| formula | case | functional | remark | shortest Ru-Ru distance within the cluster [Å] | shortest distance to a surface N atom [Å] | net Bader charge on the cluster [e] | net Hirshfeld spin moment on the cluster [μB] | adhesion energy against the free cluster frozen in this shape (positive if bound) [eV] |
|---|---|---|---|---|---|---|---|---|
| a 2-atom Ru cluster on α-cristobalite SiO2(101) with 4.9 NH2 per nm² | lowest heaped or upright form | r²SCAN+rVV10 | the surface is metastable, as it has a lower form | 2.18 | 2.16 | -0.10 | 4.0 | 2.10 |